Simulation summary

single Rh adatom at a B-type step on Rh(111) by transition-state theory on PBEsol (remark: the same calculation in r2SCAN+rVV10 missed its lab check on barriers) => hop frequency per pathway along the bottom of the step at 25 °C 17 s⁻¹, hop frequency per pathway along the bottom of the step at 100 °C 2700 s⁻¹, hop frequency per pathway along the bottom of the step at 250 °C 890000 s⁻¹, hop frequency per pathway along the bottom of the step at 400 °C 2.2e+07 s⁻¹
single Ru adatom at an A step (with a square microfacet) of Cu(111) by transition-state theory on r²SCAN+rVV10 (remark: this method missed its lab check on barriers; the adatom is metastable, as it's lower once it enters or rearranges the surface) => hop frequency per pathway along the bottom of the step at 25 °C 2e+06 s⁻¹, hop frequency per pathway along the bottom of the step at 100 °C 3.5e+07 s⁻¹, hop frequency per pathway along the bottom of the step at 250 °C 9.4e+08 s⁻¹, hop frequency per pathway along the bottom of the step at 400 °C 5.8e+09 s⁻¹
one adsorbed Mo atom at a step along the close-packed direction of Mo(110) with an alternating Mo–Ni edge by transition-state theory on RPBE with PBEsol's prefactor (remark: the same calculation in r2SCAN+rVV10 missed its lab check on barriers; the adatom is metastable, as it's lower once it enters or rearranges the surface; the added element's arrangement is assumed) => hop frequency per pathway along the bottom of the step at 25 °C 15 s⁻¹, hop frequency per pathway along the bottom of the step at 100 °C 2900 s⁻¹, hop frequency per pathway along the bottom of the step at 250 °C 1.1e+06 s⁻¹, hop frequency per pathway along the bottom of the step at 400 °C 3.2e+07 s⁻¹
single Ru adatom at an A step (with a square microfacet) of Ir(111) by transition-state theory on PBEsol with r²SCAN+rVV10's prefactor (remark: the same calculation in r2SCAN+rVV10 missed its lab check on barriers; functionals disagree on its spin) => hop frequency per pathway along the bottom of the step at 25 °C 1.9e-08 s⁻¹, hop frequency per pathway along the bottom of the step at 100 °C 0.00026 s⁻¹, hop frequency per pathway along the bottom of the step at 250 °C 13 s⁻¹, hop frequency per pathway along the bottom of the step at 400 °C 5300 s⁻¹
Ru adatom on Ru(0001) at a B step with a triangular microfacet and Zn at every third edge site by transition-state theory on PBEsol (remark: the same calculation in r2SCAN+rVV10 missed its lab check on barriers; functionals disagree on its spin; the added element's arrangement is assumed) => hop frequency per pathway along the bottom of the step at 25 °C 1.9e-05 s⁻¹, hop frequency per pathway along the bottom of the step at 100 °C 0.048 s⁻¹, hop frequency per pathway along the bottom of the step at 250 °C 350 s⁻¹, hop frequency per pathway along the bottom of the step at 400 °C 49000 s⁻¹